Simulation summary

Calculations on a neutral vacant Sn site (Va_Sn) (8-fold site) in Hf₅Sn₄ (P6₃/mcm) (36-atom cell, Hf-rich) with HSE06 (remark: doubtful: it includes the strain energy of another functional's geometry) yield a defect formation energy of -0.24 eV.
Calculations on K at the Ba position (K_Ba) in BaYB₁₂ (Fm-3m) (1 in 4) with LDA yield a density of states within about 0.4 eV of the Fermi energy of 0.065 states/eV per atom.
With r²SCAN+rVV10, we obtain for Se substituting for N (next to 1 Al, 2 Ga and 1 Sc) in ScGa2AlN4 (Amm2) (1 in 16) a substitution energy E_sub of 3.35 eV.
With HSEsol, we obtain for Sb substituting for Al in chalcopyrite CuAlSe2 (I-42d) (1 in 8) a computed widest band gap in the vicinity of the Fermi level of 1.404 eV and a computed gap between the highest occupied and lowest unoccupied levels of 1.404 eV. Experiment gives undoped CuAlSe2 (chalcopyrite, I-42d) a band gap of 2.71 eV.
With vdW-DF-cx, we obtain for neutral antisite Si on the Ge sublattice (Si_Ge) in ordered Sn₀.₁₂₅Ge₀.₂₅Si₀.₆₂₅ (I-42m) (32-atom cell, from the pure elements) (remark: doubtful: it includes the strain energy of another functional's geometry) a defect formation energy of -0.05 eV.
With HSE06, we obtain for a HfNb₂Sb(001) slab (Cmcm) (3.6 Å film) a WF of 3.53 eV.
Calculations on Rh at the Si position (Rh_Si) in wurtzite-stannite MgCu₂SiSe₄ (1 in 4) with r2SCAN yield a substitution energy E_sub of 1.79 eV.
Calculations on a La₂YNi(110) slab (P4mm) (7.4 Å film) with PBEsol yield a WF of 2.93 eV.
Calculations on a neutral vacant Y site (Va_Y) in MgY₂ScC (P4/mmm) (30-atom cell, from the pure elements) with HSE06 (remark: doubtful: it includes the strain energy of another functional's geometry) yield a defect formation energy of 3.87 eV.
With HSE06, we obtain for the (100) surface of NbPd4 (I4/m) (6.2 Å film) a computed bandgap energy of 0.00 eV.
Calculations on MgCd₂SSe₂ (P3m1) with PBEsol yield a formation enthalpy of -0.77 eV atom⁻¹.
With PBEsol, we obtain for Cd at the Sb position (Cd_Sb) in Hf₂Sb (I4/mmm) (1 in 16) a substitution energy E_sub of 1.37 eV.
With r2SCAN, we obtain for As at the P position (As_P) in Ag₂CuPS₄ (I-4) (1 in 4) a substitution energy E_sub of 0.86 eV.
With PBEsol, we obtain for Al₂SiGeO₆ (P31m) an average high-frequency dielectric constant of 3.316, a mean long-wavelength refractive index of 1.821 and a double refraction (ne − no) of 0.056.
With HSE06, we obtain for CoNiSn4 (R-3m) (remark: doubtful: it includes the strain energy of another functional's geometry) a formation enthalpy of -0.05 eV atom⁻¹.
With r2SCAN, we obtain for neutral antisite Zn on the Sr sublattice (Zn_Sr) in BaSrZnWO₆ (F-43m) (40-atom cell) (remark: doubtful: the cell's symmetry or starting geometry may have kept it from a lower structure) an average nearest-neighbor outward relaxation at the defect site of -0.020 Å and a maximum change in position of a host atom of 0.028 Å.
With AM05, we obtain for a Ti₂ZnGe₃(010) slab (Amm2) (7.3 Å film) (remark: doubtful: the cells may differ in a second way, such as a distortion that only some of them made, so their differences needn't come from the stated change) a WF of 3.39 eV.
Calculations on NbV₅W₄ (P4/mmm) with MACE-MPA-0 (machine-learned potential) yield a C44 of 31.65 GPa, a polycrystalline Poisson's ratio ν (Hill average) of 0.398, a longitudinal wave speed cL in a polycrystal of 5.156 km s⁻¹, a polycrystalline transverse sound velocity of 2.119 km s⁻¹ and a Debye temperature derived from elastic moduli of 290.0 K.
With HSE06, we obtain for a neutral H interstitial in Ta6W5Ru (Immm) (24-atom cell) a density of states within about 0.4 eV of the Fermi energy of 0.426 states/eV per atom.
With PBEsol, we obtain for neutral interstitial H (Hᵢ) in Sc₂IrCo (P4/mmm) (32-atom cell) a density of states within about 0.4 eV of the Fermi energy of 0.408 states/eV per atom, a degree of spin polarisation around EF of 14.64 %, a total spin moment per cell of 2.349 μB and a maximum site-projected spin moment of 0.485 μB.
With HSE06, we obtain for a neutral vacant Cu site (Va_Cu) (site 1 of 3) in NiCu₃ (C2/m) (32-atom cell) a density of states within about 0.4 eV of the Fermi energy of 0.245 states/eV per atom.
With r2SCAN, we obtain for Pd at the Ir position (Pd_Ir) (site 2 of 3) in Sc₃Ir₂Ni (P-3m1) (1 in 12) a density of states within about 0.4 eV of the Fermi energy of 0.487 states/eV per atom.
Calculations on a neutral vacant Ag site (Va_Ag) in MgAgCu₂ (I-4m2) (32-atom cell) with HSE06 yield a density of states within about 0.4 eV of the Fermi energy of 0.236 states/eV per atom.
Calculations on HgMg2Zn2SeTe4 (Cm) with PBEsol (remark: doubtful: the gap is so narrow that the bands may be inverted) yield an effective mass of electrons of 0.06 mₑ.
Calculations on RuPt₄Pd (P4/mmm) with HSE06 (remark: doubtful: it includes the strain energy of another functional's geometry) yield a formation enthalpy of -0.03 eV atom⁻¹.
Calculations on a SbGaS₂Te(010) slab (Cc) (18.6 Å film) with LDA yield a valence band maximum below the vacuum level of 5.32 eV.
Calculations on In at the Au position (In_Au) (site 1 of 2) in Au₃Ag (I4/mmm) (1 in 24) with HISS yield a density of states within about 0.4 eV of the Fermi energy of 0.227 states/eV per atom.
With BLYP, we obtain for MgScRhZn (F-43m) a computed bandgap energy of 0.00 eV.
Calculations on a neutral vacant As site (Va_As) (site 5 of 5) in ordered In₀.₂₅Al₀.₇₅As (P-4m2) (32-atom cell, from the pure elements) with PBEsol yield a defect formation energy of 3.58 eV.
With SCAN+rVV10, we obtain for Ge substituting for Al in γ′-Ni3Al (Pm-3m) (11.1% Ge) a density of states within about 0.4 eV of the Fermi energy of 0.591 states/eV per atom, a degree of spin polarisation around EF of -46.85 %, a total spin moment per cell of 7.999 μB and a maximum site-projected spin moment of 0.337 μB.
With r²SCAN+SOC, we obtain for a NaPdTl₂F₆(100) slab (I4/mmm) (8.9 Å film) (remark: doubtful: it includes the strain energy of another functional's geometry) an E_surf of 0.36 J m⁻².
Calculations on SrMgPdAg (R3m) with r2SCAN yield a formation enthalpy of -0.44 eV atom⁻¹.